Computed values

compound & symmetry & system & method & remark & result \\
\hline
H atom transfer from adsorbed SiHN(CH3)2 to the Si-terminated Mo3Si(110) surface, leaving SiN(CH3)2* & - & - & harmonic transition-state theory on optB88-vdW//rev-vdW-DF2 & the same calculation in rev-vdW-DF2 missed its lab check on barriers & log10 of the forward rate constant in s⁻¹ (200 °C) 8.8; log10 of the forward rate constant in s⁻¹ (300 °C) 9.6; log10 of the forward rate constant in s⁻¹ (400 °C) 10.2 \\
bond scission in adsorbed SiH3N(CH3)2 yielding SiH2N(CH3)2* + H* on the Si/Ti-terminated (131) plane of the C54 polymorph of TiSi2 (Miller indices for a < b < c) & - & - & rev-vdW-DF2 & - & Si-H distance in the transition state (breaking bond) 1.87 Å; magnitude of the transition state's imaginary frequency (rigid slab) 193 cm-1; net Bader charge on the adsorbate in the transition state -0.63 e; zero-point correction to the forward barrier -0.05 eV \\
decomposition of chemisorbed or physisorbed CH3Cl to surface-bound CH3 and Cl on Al/Sc-terminated Al3Sc(111) & - & - & r2SCAN+rVV10//rev-vdW-DF2 & the same calculation in rev-vdW-DF2 missed its lab check & activation barrier from the adsorbed reactant 0.51 eV; energy of the transition state relative to the gas-phase reactant -0.12 eV \\
vacancy of oxygen at the 180-degree domain wall on (010) in polar orthorhombic (Pca21) Hf0.5Zr0.5O2 & - & with the tetragonal pattern kept and the polar layers in register, cations ordered in planes that alternate along c, at +1% biaxial strain across the polar axis, charge 0, defect at (0.25, 0.75, 0.25) of the non-polar parent's cell, 3-fold O site, one defect per 53 Å² of wall & HSE06 on r2SCAN+rVV10 geometries & not checked against measurements & binding energy to the wall (positive if they attract) 0.094 eV; size of its energy difference between the two domains 0.002 eV \\
fragmentation of surface-bound SiHOCH(CH2N(CH3)2)(CH3) into SiH and 1-dimethylamino-2-propanolate (dmap) adsorbates on δ-Ni2Si(100) with nickel termination (lattice constants b < a < c) & - & dmap: 1-dimethylamino-2-propoxide & optB88-vdW//rev-vdW-DF2 & not checked against measurements & reaction energy (each species adsorbed separately) 0.27 eV \\
aqueous reaction H3PO4 + Nb(O)(OH)2(NHNb(O)(OH)2) → P(O)(OH)2(ONb(O)(OH)2) + Nb(O)(OH)2(NH2) & - & pure water as a continuum only, non-dissociated solutes at 1 mol/L & ωB97M-V/SMD//B3LYP-D4 & checked against only a few measurements & Gibbs energy of reaction at 25 °C -66.2 kJ/mol; electronic energy of reaction -74.8 kJ/mol \\
amorphous MgSiO3 & - & reaction Si-O + H2O → Si-OH + H-O of one molecule with one Si-O bond, at one 1.55 Å bond picked for a low transition state, with the attacked Si bonded to 4 O, and the leaving O to 1 Si and 1 Mg at an angle of 151° to the bond & PBE0-D3(BJ) on r2SCAN+rVV10 geometries & not checked against measurements; a learned potential made the glass; other bonds change too; the search is unsure in glasses with a metal & energy of the molecule beside the bond before it reacts (relative to the free gas and the empty glass) -0.50 eV \\
a-HfO2 with a surface OH coverage of 6.7 per nm² & - & reaction O-[C4H12NSi]* + HfCl4 → O-HfCl3* + [C4H12NSi]Cl at a full inhibitor layer of bis(dimethylamino)dimethylsilane (bound by SiMe2(NMe2)2 + H* → SiC4H12N* + C2H7N; 1.7 per nm²), cell footprint 1.19 nm² & r2SCAN+rVV10 & not checked against measurements; one patch of a glass that a learned potential made & reaction energy (from the separated reactants to the adsorbed products) -0.25 eV; reaction energy (from the separated reactants to the separated products) 0.22 eV \\
CNH on Rh(111) & - & - & RPBE//rev-vdW-DF2 & the same calculation in rev-vdW-DF2 missed its lab check & formation energy (against CH4(g), NH3(g) and H2(g)) 2.09 eV \\
cubic AsGa & - & Ga-site vacancy, spin state with total moment 2 μB for defect charge -1 and 1 μB for defect charge -2 & HSE06 + one-dimensional multiphonon theory & from an extrapolated curve; other routes probably dominate; such values missed their lab check badly, and real capture can be far faster & direct multiphonon capture cross-section at 300 K (hole capture at charge -2) 9.2e-17 cm²; direct multiphonon capture cross-section at 150 K (hole capture at charge -2) 1.9e-18 cm²; direct multiphonon capture cross-section at 450 K (hole capture at charge -2) 8.3e-16 cm²; direct multiphonon capture coefficient at 300 K (hole capture at charge -2) 1.4e-09 cm³/s; activation energy of the capture cross-section near 300 K (hole capture at charge -2) 0.15 eV \\
interstitial O in amorphous In-Ga-O with an In/Ga atomic ratio of 1/1 & - & where the defect of charge 0 is a peroxide species, first O coordinated to Ga at 1.90 Å and In at 2.43 Å, second to In at 2.12 and 2.14 Å & HISS & a learned potential made the glass; not checked against measurements, and a related check on crystals missed; one site in one model & transition level below conduction band (0/-2) 1.07 eV; transition level above valence band (0/-2) 2.44 eV \\
InGaZnO4 & P2/m & Si on Ga's site next to a vacancy of O, Ga and Zn ordered in rows, charge +1, on the O site with 2 Ga at 1.88 to 2.15 Å and 2 Zn at 1.97 Å, atom: O with 1 Si at 1.63 Å and 2 Zn at 2.05 to 2.06 Å, 1.6 Å from the defect & r²SCAN & the vacancy's electrons may be shared out unevenly & Bader charge of O (ground state) -1.51 e; change in the Bader charge of O (from the perfect crystal) -0.21 e \\